Computed values

Compound; Space group; Functional; Result
tetragonal Ti2MoMn3; P4/mmm; r2SCAN; "nearest neighbours (Mo–Mn) 2.55 Å; nearest neighbours (Ti–Mn) 2.58 Å"
orthorhombic CaZnAl2; Cmcm; r2SCAN; "nearest neighbours (Zn–Al) 2.58 Å; nearest neighbours (Ca–Zn) 3.08 Å"